formula; system; functional; remark; result
clean Ge(100)-p(2×2) with buckled dimers; "Cl atom (in AlCl2; bonded to Al; one of 2 alike) of the adsorbed product of the step AlCl3 → AlCl2* + Cl*, coverage 0.78 per nm²"; r2SCAN on r2SCAN+rVV10 geometries; the product may have lower forms; "atoms-in-molecules (AIM) charge on Cl in the ground state -0.80 e; QTAIM charge of Cl in the presence of the core hole, including the hole's charge 0.00 e; Bader electrons gained by the adsorbate upon core-hole creation (overestimates the charge transfer) 0.37; full span of initial-state Cl 2p3/2 XPS shifts within the set of like atoms (highest − lowest) 0.31 eV"
α-cristobalite SiO2(101) with a single-silanol density of 4.9 nm⁻²; "reaction O-ZrI3* + H2O → O-ZrI2(OH)* + HI (co-reactant's ligand exchange; following O-H* + ZrI4 → O-ZrI3* + HI; the grafted Zr is bonded to one O and one OH of the surface), 1.63 nm² cell"; HSE06-D3(BJ)//r2SCAN+rVV10; -; "computed energy gap of the unreacted thin slab including surface states 3.68 eV; pre-reaction HOMO level of the slab relative to E_vac -7.29 eV; position of the initial slab's lowest empty electronic state relative to E_vac -3.61 eV; computed electronic gap of the thin slab model with its surface states in the TS structure 3.79 eV; computed post-reaction bandgap of the thin slab with surface states included and any volatile product desorbed 4.12 eV; vacuum-referenced highest occupied level of the reacted slab once any volatile product has desorbed -7.29 eV"
hydroxylated monoclinic HfO2(-111) surface (2.3 terminal OH/nm², 2.3 bridging OH/nm²); "O atom (in C2H6GaO; bonded to H and Ga, and to Hf of the surface) of the adsorbed product of the step O-GaEt2* + H2O → O-GaEt(OH)* + C2H6 (earlier: GaEt3 binds at O-H and loses Et as C2H6), coverage 0.76 per nm²"; PBEsol ΔSCF on r2SCAN+rVV10 geometries; "its lab check passed, but had no case like this; the product may have lower forms"; "O 1s binding energy (referenced to the vacuum level of the adsorbate-free surface, calibrated to one measured line) 537.18 eV; ΔE_B(O 1s) relative to the substrate line 1.83 eV"
Ge dangling bond backed by Ge_2O, with added OH, in the interface region of GeO2 on a Ge(001) substrate; 0.8 Å into the Ge from interface 1; HISS; "one site in one model; the site was built around H, so may be tight; a lower structure may be missing; the passivant also bonds to other atoms; its depth differs with its charge; not checked against measurements"; "energy of the passivation reaction with O2 and H2 molecules as atom reservoirs, Fermi level at the mid-gap of Ge, exothermic < 0 -3.56 eV; ΔE_pass (from H2O, 1/2 H2 released, E_F at Ge midgap, negative if exothermic) -0.81 eV"
CH3CH2O/Ru(0001) (methylcyclopentadienyl precoverage 1.9 nm⁻²); 1.59 nm² cell; r2SCAN+rVV10//rev-vdW-DF2; "the same calculation in rev-vdW-DF2 missed its lab check on clean surfaces; the clean surface's cell may differ in width"; change in adsorption energy relative to the clean surface (positive = weaker binding) 0.13 eV
Rh(EtCp)(cod) adsorbed on Rh(111) precovered with 7.6 O per nm²; 1.57 nm² cell, cod: 1,5-cyclooctadiene; rev-vdW-DF2; "this method missed its lab check on clean surfaces; includes a transfer of charge that depends on the cell, and is probably overstated; the layer has a lower arrangement that the search missed; the search may have missed a lower arrangement of the layer"; adsorption energy E_ads (negative = bound) -1.35 eV
Al(N(CH3)2)3 adsorbed on Al-terminated RuAl(100) precovered with 14.9 Al per nm²; 1.61 nm² cell; optB88-vdW//rev-vdW-DF2; "the same calculation in rev-vdW-DF2 missed its lab check on clean surfaces; the surface itself rearranges; the layer is metastable"; "adsorption energy E_ads (negative = bound) -2.52 eV; change in adsorption energy relative to the clean surface (positive = weaker binding) 0.54 eV"
single molybdenum adatom on Al(111) whose surface layer is a quarter Ti; -; DFT (PBEsol); "the same calculation in r2SCAN+rVV10 missed its lab check on metal adatoms; the added element's arrangement is assumed"; energy change on adsorbing an isolated atom on the surface (negative if bound) -3.846 eV